Cs₂WS₄ (Pnma), (102)-oriented surface; r2SCAN+rVV10; surface energy per unit area 0.24 J/m^2
SnS₂ (Fd3̄m), (210)-oriented surface; r²SCAN; surface energy per unit area 0.37 J/m^2